First-principles data

Formula & Space group & Case & Theory & Result & experiment \\
\hline
ZnCdGe2P2As2 & C2 & +1.5% shear strain between [010] and [100] & DFT-PBEsol & electron effective mass m* 0.04 m_e & - \\
TbMnSb2 & P4/nmm & - & HISS & calculated E$_g$ 0.00 eV & - \\
rock-salt InAs & - & - & DFT-r2SCAN & crystal density 6.869 g cm⁻³; average distance from each atom to its closest neighbor 2.841 Å; a-axis lattice constant 5.682 Å; mean As-site bond distance (CN = 6) 2.841 Å & InAs (zincblende, F-43m): density = 5.667 g/cm³ \\
Hf$_2$Sn$_3$S$_4$Se$_6$ & P3m1, #156 & +0.75% equibiaxial strain in (0001) & r²SCAN+D3(BJ) & electron effective mass m* 0.56 m_e & - \\
Ag2SiTe3 & Cm & +4.5% shear strain between [100] and [010] & DFT (LDA) & DOS within ~0.4 eV of E$_F$ 0.397 states/eV per atom & - \\
V3SSe5 & Cm & on the lattice of Mo3SSe5 & r²SCAN+D3(BJ) & net magnetization 0.33 μ_B/atom & - \\
Ba$_2$BiBr & R$\bar{3}$m, #166 & -1% equibiaxial strain in (0001) & DFT-r2SCAN & average volume per atom 43.2 Å3/atom & - \\
cubic BaNbO$_3$ & - & - & rSCAN & calculated E$_g$ 0.00 eV & - \\